## Sn2O3 (C2/m, No. 12)
HISS results
calculated minimum direct band gap: 2.967 eV
orientationally averaged effective hole mass (harmonic average): 0.960 m_0

## Ba2Ca2PBiO (I4mm)
DFT-HSE06 results
calculated maximum gap around the Fermi energy: 0.902 eV
calculated energy separation between the highest filled and lowest empty states: 0.902 eV

## In2Ga2Al3As7 (Cm, No. 8)
CAM-B3LYP results
calculated maximum gap around the Fermi energy: 4.076 eV
calculated energy separation between the highest filled and lowest empty states: 4.076 eV

## MnPt4Ni5(101) slab (P4/m, No. 83), 9.2 Å thick
DFT-r2SCAN results
workfunction: 4.70 eV